First-principles data

Q: What does r²SCAN+rVV10 give for clean anatase TiO2(001) with adsorbed O2 (coverage 0.78 per nm², intact) (remark: the real surface's reconstruction is left out; the surface is metastable, as it has a lower form)?
A: The min. d(O–Ti), adsorbate O to surface Ti is 2.88 Å and the largest Δd(O-O) on adsorption is 0.000 Å.